Computed values

Crystal & Theory & Remark & Activation energy (E$_{a}$) relative to the adsorbed reactant state [eV] & Transition-state energy referenced to the vapour-phase reactant [eV] \\
\hline
H-elimination step cyclo[CH$_{2}$CH$_{2}$CH$_{2}$CH$_{2}$CH$_{2}$]* → cyclo[CH$_{2}$CH$_{2}$CH$_{2}$CH$_{2}$CH]* + H* on a RhAl(110) slab with Al/Rh termination & r2SCAN+rVV10//rev-vdW-DF2 & the same calculation in rev-vdW-DF2 missed its lab check & 0.90 & 0.20 \\